HSE06 predicts that the point defect B_Si in zinc silicate-V (substituted fraction x = 1/4) (remark: doubtful: it includes the strain energy of another functional's geometry) has a substitutional energy of 4.8 eV.

HSE06 predicts that the (11-20) surface of Mg2YPd4Al in R-3m (9.0 Å film) has a DOS within ~0.2 eV of EF of 0.361 states/eV per atom.

r2SCAN predicts that the point defect As_S (site 3 of 3) in Ag₂GaS₃ in Cc (substituted fraction x = 1/24) has a DOS within ~0.4 eV of EF of 0.520 states/eV per atom.

r2SCAN gives a (100)-oriented Cu₃Ni₄Ti surface in I4/mmm (slab thickness = 7.3 Å) a DOS within ~0.2 eV of EF of 0.555 states/eV per atom.

LDA predicts that a (110)-oriented Po₂Rb₃Se₂Ta surface in Fmm2 (slab thickness = 12.7 Å) has an ionisation energy of 4.9 eV.

HSE06 gives Rb3CoH6 in Fm-3m a computed largest gap near EF of 4.537 eV and a computed gap between the highest occupied and lowest unoccupied levels of 4.537 eV.

r2SCAN predicts that the point defect Rb_Cs in Cs₂F₆Mo in P-3m1 (substituted fraction x = 1/6) (remark: doubtful: the cells may differ in a second way, such as a distortion that only some of them made, so their differences needn't come from the stated change) has a computed largest gap near EF of 3.825 eV and a computed gap between the highest occupied and lowest unoccupied levels of 0.710 eV.

HSE12s gives BLa₂Pd₄Rh₂ in P4/mmm a DOS within ~0.4 eV of EF of 0.147 states/eV per atom.

HSE06 gives the point defect Cuᵢ (q = 0) in Ba₃In₂O₅Se in P4/mmm (33-atom host supercell) a computed largest gap near EF of 1.647 eV and a computed gap between the highest occupied and lowest unoccupied levels of 0.000 eV.

PBEsol predicts that BeMgSe₂ in Cm has a G_Hill of 26.21 GPa, an E_Hill of 68.73 GPa, a Hill-averaged Poisson ratio of 0.311, a polycrystalline P-wave velocity of 5.039 km/s and a transverse sound velocity vt of the polycrystalline aggregate of 2.638 km/s.

r2SCAN gives the (110) surface of Au2AgZn in P4/mmm (4.2 Å film) (remark: doubtful) a work function Φ of 4.6 eV.

r2SCAN+D3(BJ) gives Al₂InSb₃ in Cc a computed band-gap energy of 1.4 eV.

r2SCAN predicts that a (001)-oriented BaS₄Ti surface in C2/c (slab thickness = 5.6 Å) has an E_vac − E_CBM of 3.5 eV.

WC predicts that V₄WZr in F-43m has a DOS within ~0.4 eV of EF of 1.317 states/eV per atom.

HSE06 predicts that FeCo3 in P-3m1 has a DOS within ~0.2 eV of EF of 0.299 states/eV per atom, a spin polarization around the Fermi energy of -36.70 % and a largest single-site spin moment (m_max) of 2.955 Bohr magnetons.

PET-OMAD-S (machine-learned potential) gives HgSSn in P3m1 a lowest Γ-point phonon frequency excluding acoustic modes (imaginary reported as negative) of 71.56 1/cm.